First-principles data

## VF5 (P4/n), external pressure of 3 GPa
rVV10 results
lowest zone-center optical phonon frequency (negative if imaginary): 97.29 cm-1

## H4PbNCl3 (R3), +3.38% shear strain between [1-100] and [0001]
PBEsol results
lowest zone-center optical phonon frequency (negative if imaginary): 57.85 cm-1
mean electronic dielectric constant ε_∞: 3.639
static refractive index n(0) averaged over directions: 1.908

## LaNi5Al2 (I4/mmm)
HSE06 results
lowest zone-center optical phonon frequency (negative if imaginary): 80.95 cm-1

## ordered Ga0.5Al0.5N (I-42d), (001) plane strained biaxially by -0.75%
PET-OMat-S (machine-learned potential) results
lowest zone-center optical phonon frequency (negative if imaginary): 211.0 cm-1
average κ_L at 300 K: 85.97 W/m-K
κ_L perpendicular to c at 300 K: 83.63 W/m-K
lattice contribution to the c-axis thermal conductivity at 300 K: 90.63 W/m-K
isotropic average of the lattice thermal conductivity tensor at 300 K in the absence of isotopic disorder: 90.40 W/m-K

## Rb2TiCl2Br4 (C2/m)
PBEsol results
lowest zone-center optical phonon frequency (negative if imaginary): 20.03 cm-1
mean electronic dielectric constant ε_∞: 4.137
static refractive index n(0) averaged over directions: 2.034

## BaCd2Pb3S6 (C2/m)
r²SCAN results
lowest zone-center optical phonon frequency (negative if imaginary): -57.13 cm-1
mean electronic dielectric constant ε_∞: 8.914
static refractive index n(0) averaged over directions: 2.986

## Sr2CN2F2 (P-3m1)
WC results
lowest zone-center optical phonon frequency (negative if imaginary): 71.25 cm-1

## Gd3AlC (Pm-3m), -3.6% biaxial strain in the (001) plane
PBEsol results
lowest zone-center optical phonon frequency (negative if imaginary): -159.4 cm-1

## AuLiCuPSe4 (I-4), +1.5% strain along the [001] axis, no transverse cell relaxation
HSE06 results
lowest zone-center optical phonon frequency (negative if imaginary): 10.59 cm-1

## Mg4ZrAg (P4/mmm)
HSE06 results
lowest zone-center optical phonon frequency (negative if imaginary): 74.12 cm-1

## Sc2C (P-3m1), (0001) plane strained biaxially by +0.5%
WC results
lowest zone-center optical phonon frequency (negative if imaginary): 209.3 cm-1

## K2CrO2 (P-3m1)
HSE06 results
lowest zone-center optical phonon frequency (negative if imaginary): -91.85 cm-1

## NaBiS2 (R-3m)
r²SCAN results
lowest zone-center optical phonon frequency (negative if imaginary): -78.07 cm-1
mean electronic dielectric constant ε_∞: 6.540
static refractive index n(0) averaged over directions: 2.557
n_e − n_o: -0.839

## B2 RhAl (Pm-3m), +2% uniaxial strain along [110]
HSE06 results
lowest zone-center optical phonon frequency (negative if imaginary): 258.4 cm-1

## Mg2Zn5Se7 (R3m)
PET-OMat-S (machine-learned potential) results
lowest zone-center optical phonon frequency (negative if imaginary): 25.82 cm-1
average κ_L at 300 K: 9.296 W/m-K
κ_L perpendicular to c at 300 K: 10.17 W/m-K
lattice contribution to the c-axis thermal conductivity at 300 K: 7.544 W/m-K
isotropic average of the lattice thermal conductivity tensor at 300 K in the absence of isotopic disorder: 9.729 W/m-K

## InGa4Sb5 (R3m), at 3 GPa
PET-OMAD-S (machine-learned potential) results
lowest zone-center optical phonon frequency (negative if imaginary): 23.38 cm-1

## ordered MoS0.5SeTe0.5 (Pm), (001) plane strained biaxially by +1%
rVV10 results
lowest zone-center optical phonon frequency (negative if imaginary): 97.17 cm-1

## PtNiGeSi (Pmm2), external pressure of 5 GPa
HSE06 results
lowest zone-center optical phonon frequency (negative if imaginary): 135.0 cm-1

## TiCuB (Cmcm), (001) plane strained biaxially by -1.5%
PBEsol results
lowest zone-center optical phonon frequency (negative if imaginary): 192.4 cm-1

## V2Ru3 (I4/mmm)
PET-OMat-S (machine-learned potential) results
lowest zone-center optical phonon frequency (negative if imaginary): 70.68 cm-1

## Si2N2O (Cmc21), -3% biaxial strain in the (010) plane
r²SCAN results
lowest zone-center optical phonon frequency (negative if imaginary): 205.3 cm-1
average κ_L at 300 K: 84.34 W/m-K
isotropic average of the lattice thermal conductivity tensor at 300 K in the absence of isotopic disorder: 85.59 W/m-K

## As4Se5 (P21/m), constrained to the As4S5 lattice
rVV10 results
lowest zone-center optical phonon frequency (negative if imaginary): 16.34 cm-1

## AgCuIn2S4 (I-42m)
PBEsol results
lowest zone-center optical phonon frequency (negative if imaginary): 48.89 cm-1

## Hf2PtS4Se2 (C2/m)
r2SCAN+D3(BJ) results
lowest zone-center optical phonon frequency (negative if imaginary): 39.18 cm-1